DFT results

Q: What does r²SCAN on HSE06 geometries give for an Os-on-Zr substitution in monoclinic zirconia (space group P2₁/c, monoclinic) (charge -1, spin 1/2, about C1 symmetry, nucleus: Os with 6 O at 2.01 to 2.21 Å, part of the defect and with the most spin)?
A: The integrated spin magnetization in the atom's Voronoi volume is 0.803 electrons.

Task: estimate the HSE06 on r²SCAN geometries result for an O atom (bonded to 1 In and 2 Ga; 3.09 Å from the defect) at an O vacancy (charge 0; the missing O was bonded to 1 In, 1 Ga and 1 Zn; nearest metals Zn at 1.6 Å, Ga at 1.6 Å, In at 2.2 Å, Ga at 3.2 Å and Ga at 3.7 Å) in amorphous In-Ga-Zn-O (In:Ga:Zn = 3:2:1) (remark: such values missed their lab check; a learned potential made the glass).
Answer: ¹⁷O QCC (C_Q) 5.12 MHz